Simulation summary

| Crystal | Space group | Case | Method | Result |
|---|---|---|---|---|
| MgFe2 | P6_3/mmc | neutral Fe-on-Mg antisite defect (Fe_Mg), periodic cell with 36 atoms | r²SCAN | mean outward shift of the defect site's first shell of neighbours -0.046 Å; largest shift of a host atom 0.057 Å |
| TaVPt6 | P4/mmm | - | r²SCAN | lattice constant a 3.948 Å; lattice constant c 7.866 Å |
| CaZnAsH | R-3m | neutral As-on-Zn antisite defect (As_Zn), 56-atom cell, chemical potentials of the pure elements | PET-OMat-S (machine-learned potential) | formation energy 1.99 eV |
| MgGaAs | C2 | (100) face, 3.7 Å thick film | r²SCAN | electron affinity 4.30 eV |
| BiAlO3 | - | (001) film, about 10 Å thick (on the ordered crystal's own axes) | mBEEF | ionization energy 6.14 eV |
| NiZnAs | P4/nmm | (001) face, 16.6 Å thick film | r²SCAN | surface energy 0.99 J/m² |
| Sr2Pd4GeAs3 | C222 | Ba-for-Sr substitution (Ba_Sr), substituted fraction x = 1/6 | r2SCAN+rVV10 | density of states within about 0.4 eV of the Fermi level 0.490 states/eV per atom |
| ordered Ta0.5Nb1.5TiC3 | C2/m | (100) face, 9.3 Å thick film | GGA-PBEsol | calculated band gap 0.00 eV |
| UPdSn | P6_3/mmc | - | PBEsol+D3(BJ) | magnetic moment 0.91 μB per atom |
| ordered TaSe0.75S1.25 | Cm | - | rVV10 | formation energy -0.97 eV per atom |
| LaSc2Rh9 | C2/m | (100) face, 8.4 Å thick film | HSE | density of states within about 0.2 eV of the Fermi level 0.450 states/eV per atom |
| Hf2ZrRu9C3 | P-3m1 | - | r²SCAN | calculated band gap 0.00 eV |